With r2SCAN+rVV10, we obtain for La5As2O10(N3) (C2/m) a minimum optical vibrational frequency of 83 1/cm, a frequency of the highest optical mode at the Γ point (LO–TO splitting included) of 2191 1/cm, a total width of the hyperbolic bands of 526 1/cm and a frequency of the softest polar mode of 101 1/cm. Calculations on LaNi5Sb3 (Pnma) with DFT (r2SCAN) yield a minimum optical vibrational frequency of 30 1/cm, a highest Γ-point phonon frequency without LO–TO splitting of 263 1/cm and a ν(La) for oscillation in unison with its own images of 113 1/cm. Calculations on LiGdIrH6 (#216) with DFT (r2SCAN) yield a minimum optical vibrational frequency of 122 1/cm, a highest Γ-point phonon frequency without LO–TO splitting of 1854 1/cm and a ν(H) for oscillation in unison with its own images of 1147 1/cm. With r2SCAN+rVV10, we obtain for TaO2(ClO2) (#5) a minimum optical vibrational frequency of 36 1/cm, a total width of the hyperbolic bands of 699 1/cm and a frequency of the softest polar mode of 36 1/cm.